First-principles data

DFT (PBEsol) predicts that YCd₂SbO₆ (#146) has a minimum optical phonon frequency ω_min at the Γ point (imaginary modes negative) of 86.58 1/cm, an average high-frequency dielectric constant of 4.667, a static refractive index n(0) averaged over directions of 2.160 and an optical anisotropy Δn (ne − no) of -0.057. HSE06 hybrid DFT predicts that CdAlNO (Pmc21) has a calculated VBM–CBM gap of 1.92 eV. DFT (PBEsol) predicts that Be₂Cd₂ZnHgS₆ (#8) has a bulk modulus B of 69 GPa. TPSS predicts that CsRbK2Cl4 (P2/m) (remark: doubtful: it includes the strain energy of another functional's geometry) has a formation energy per atom of -1.99 eV per atom. r2SCAN meta-GGA gives Ga2Al4P3As3 (P3m1) an atomic volume of 21.6 Å³ per atom. SevenNet-0 (machine-learned potential) gives V₃Cr₇W₂ (#71) an atomic volume of 12.8 Å³ per atom. DFT (PBEsol) predicts that scheelite-type CaWO₄ (+1.5% biaxial strain in (001), no Poisson relaxation) has an E(ε) − E(0) of 3.544 meV per atom and a mean in-plane stress (negative in compression) of 2.811 GPa. PET-OMat-S (machine-learned potential) predicts that CrNi₃Zn₂ (#123) (constrained to the MoNi₃Zn₂ lattice) (remark: without LO-TO splitting) has a highest phonon wavenumber at q = 0 (without LO–TO splitting) of 254 1/cm.